First-principles data

(1 1 0)-oriented Ag1 Cs1 Se3 U1 surface (Cmcm, no. 63), 4.0 Å film | DFT-r2SCAN | net spin moment: 0.33 Bohr magnetons per atom
V5Ru6Zn (Cmmm) | DFT (LDA) (remark: doubtful: it includes the strain energy of another functional's geometry) | enthalpy of formation: -0.26 eV per atom
SnGe5Si2 (Pmm2), Pb substituting for Sn, 1 in 4 | DFT-PBEsol | substitutional energy: 0.69 eV
La2 Ni1 O6 Pt1 (C2/m, no. 12) | r²SCANh (remark: not the ground state) | calculated largest eigenvalue gap in the neighborhood of the Fermi level: 2.951 eV | calculated ε(lowest unoccupied) − ε(highest occupied): 2.951 eV | largest local spin magnetic moment μ_spin: 1.696 μB
Ag1 Al15 Ni2 Ti3 (Cm, no. 8) | DFT-HSE06 | enthalpy of formation: -0.17 eV per atom
Ag3 Pd1 (P6₃/mmc, no. 194), Zn-on-Ag substitution, 1 in 18 | PET-OMat-S (machine-learned potential) | substitutional energy: -0.55 eV
(0 0 1)-oriented Cd3 Cl2 O2 surface (P2₁/c, no. 14), 6.0 Å film | DFT (LDA) (remark: doubtful: it includes the strain energy of another functional's geometry) | γ_surf: 0.75 J/m^2
(0 0 1)-oriented Ag1 Se2 Y1 surface (P4̄2₁m, no. 113), 8.6 Å film | HSEsol | E_vac − E_VBM: 6.13 eV